Calculated properties

crystal & system & functional & remark & binding energy (positive if bound) relative to a free Se atom (charge +2 before and after) [eV] & binding energy (positive if bound) relative to a free Se atom (Fermi level at the CBM of amorphous InGaZnO4) [eV] \\
\hline
Se-decorated O vacancy near the interface of amorphous SiO$_2$ on amorphous InGaZnO$_4$ & 1.3 Å into the amorphous InGaZnO4 from interface 1 & r2SCAN & one site in one model; a lower structure may be missing; includes a wider rearrangement of the stack; not checked against measurements & 1.70 & 2.68 \\